Q: What does optPBE-vdW give for BeNaP (space group No. 194)?
A: The volume is 17.3 Å³ per atom.

Q: What does DFT-PBEsol give for Ag2GeSTe2 (space group Cmc21) (+0.8% uniaxial strain along [100])?
A: The volume is 27.0 Å³ per atom.